Formula	Symmetry	Method	Result
MnFeO3	Pnma	r2SCAN meta-GGA	calculated least direct gap 0.95 eV
RaBaTh2O6	Fm-3m, no. 225	HSE06 hybrid DFT	calculated least direct gap 4.49 eV; density 8.00 g/cm³; energy above competing phases 78 meV/atom
KTcTlH9	P3m1, no. 156	r2SCAN meta-GGA	calculated least direct gap 3.80 eV
rubidium auride	Fm-3m, no. 225	HSE06 hybrid DFT	calculated least direct gap 2.64 eV
CdVF4	P21/c, no. 14	HSE06 hybrid DFT	calculated least direct gap 1.43 eV
SrPbO2	R-3m	HSE06 hybrid DFT	calculated least direct gap 2.57 eV; density 7.78 g/cm³; energy above competing phases 129 meV/atom
Tl5Nb2S4Br9	Immm	HSE06 hybrid DFT	calculated least direct gap 2.71 eV
lutetium scandate	R3c, no. 161	HSE06 hybrid DFT	calculated least direct gap 6.31 eV
lead zinc tungstate	Cm, no. 8	HSE06 hybrid DFT	calculated least direct gap 3.44 eV
CsFeO2	I-42d, no. 122	r2SCAN+U+rVV10	calculated least direct gap 3.71 eV
Li2SiTeO6	C2, no. 5	HSE06 hybrid DFT	calculated least direct gap 5.55 eV
Mg2Mn2P2O	I4/mmm, no. 139	r2SCAN+rVV10	calculated least direct gap 1.19 eV
Ca2AlNbO6	I4/m, no. 87	r2SCANh	calculated least direct gap 4.76 eV; density 4.46 g/cm³; energy above competing phases 14 meV/atom
Cd2ZrSnO6	R3, no. 146	HSE06 hybrid DFT	calculated least direct gap 3.70 eV
NaLi3SrP2	R3m, no. 160	HSE06 hybrid DFT	calculated least direct gap 2.10 eV
Na2LiFeF6	Fm-3m, no. 225	HSE06 hybrid DFT	calculated least direct gap 5.11 eV; density 3.14 g/cm³